Simulation summary

According to DFT (PBEsol), Ag2MgSnSTe3 in Cc (on the lattice of Ag2CdSnSTe3) has a bulk modulus B of 41 GPa.
According to DFT (r2SCAN), tetragonal Rb₂SnBr₂I₂ in I4/mmm, No. 139 (with the lattice vectors of Rb₂GeBr₂I₂) has a bulk modulus B of 25 GPa.
At the hybrid DFT (HSE06) level, Sc4In3Se in Cmmm (on the lattice of Sc4In3Te) shows a theoretical electronic band gap of 0.0 eV.
At the LAK level, trigonal CaRhO₆Br in P312, No. 149 ((0001)-plane biaxial strain: +2.4%, cell clamped out of plane) shows a theoretical minimum direct energy gap of 1.588 eV.
According to DFT (r2SCAN), hexagonal LaSH in P6̄m2, No. 187 (at 12 gigapascals) has a conduction-band effective mass of 0.37 mₑ.
At the DFT (PBEsol) level, trigonal SrHfSb₂O₈ in P3̄m1, No. 164 (remark: without LO-TO splitting) shows an ω_max(Γ) of 926 1/cm.
According to rVV10, monoclinic SnBi₄S₇ in Cm, No. 8 has a theoretical electronic band gap of 0.4 eV.
According to hybrid DFT (HSE06), SiSn in P63mc has a theoretical electronic band gap of 0.8 eV.